First-principles data

When Ni<sub>4</sub>Sb (I4/m, #87) is calculated with r2SCAN, the total magnetic moment per atom is 0.00 μB per atom. When CsMgF3 (R-3m) is calculated with r²SCAN+rVV10, the total magnetic moment per atom is 0.00 μB per atom.